* triclinic C34H42N6NiS4 (P-1, triclinic): PET-OMAD-S+D3(BJ) (machine-learned potential) (remark: without LO-TO splitting) top zone-centre optical mode 3118 cm-1
* orthorhombic Zr2PdSi2 (Immm, orthorhombic): SevenNet-0 (machine-learned potential) (remark: without LO-TO splitting) top zone-centre optical mode 425 cm-1
* Mg5RhAg (P4/mmm): DFT (PBEsol) (remark: without LO-TO splitting) top zone-centre optical mode 302 cm-1
* tetragonal NaNi2AlSe4 (I-42m, tetragonal): DFT (PBEsol) (remark: without LO-TO splitting) top zone-centre optical mode 346 cm-1
* rhombohedral AgCu8In3 (R3m, rhombohedral): PET-OMat-S (machine-learned potential) (remark: without LO-TO splitting) top zone-centre optical mode 293 cm-1
* In4Sb2Se9 (Cm): PET-OMAD-S+D3(BJ) (machine-learned potential) (remark: without LO-TO splitting) top zone-centre optical mode 214 cm-1
* orthorhombic Hf4Ru3Co (Pmmm, orthorhombic): PET-OMat-S (machine-learned potential) (remark: without LO-TO splitting) top zone-centre optical mode 192 cm-1
* tetragonal YTaGa (P4/nmm, tetragonal): DFT (PBEsol) (remark: without LO-TO splitting) top zone-centre optical mode 206 cm-1